Simulation summary

Compound	Case	Functional	Remark	pre-reaction coadsorption energy of the two molecules (negative values indicate binding) [eV]	Overall reaction energy (isolated reactants to isolated products) [eV]	Reaction energy from separated reactants to adsorbed products [eV]	Energy cost of releasing both volatile products from the surface into the gas phase [eV]
dimerized Ge(100)-(2×1) with one terminal Ge-F bond per dimer atom	etch step (*Ge)2(*GeF)GeF + H2O(g) + H2O(g) → (*Ge)2(*GeF)Ge(OH) + HF(g) + H2O(g) (H2O replacing F, with a second H2O as the proton's relay), 1.28 nm² cell	HSE06-D3(BJ)//r2SCAN+rVV10	not checked against measurements	-1.33	0.13	-1.16	1.29